Crystal & Theory & Remark & ΔH‡(298 K) relative to separated reactants on the singlet surface [kJ/mol] \\
\hline
the gas-phase addition WO2Cl2 + SiCl(CH3)3 → WO(Si(CH3)3(O))Cl3 & PBE0-D3(BJ)//ωB97X-D3(BJ) & not checked against measurements & 58.1 \\